Calculated properties

| Crystal | Symmetry | System | Theory | Cell volume per atom [Å3/atom] |
|---|---|---|---|---|
| Mg3Sb2P4 | P-43m | +2.4% biaxial strain in the (001) plane | MACE-MPA-0 (machine-learned potential) | 26.0 |